Computed values

formula, space group, method, remark, formation energy referenced to the P4/mmm phases of Ir2PdGa3 and Ir2PdIn3 [meV per atom]
Ir4Pd2InGa5, I4/mmm, SCAN, doubtful: it includes the strain energy of another functional's geometry, 35.39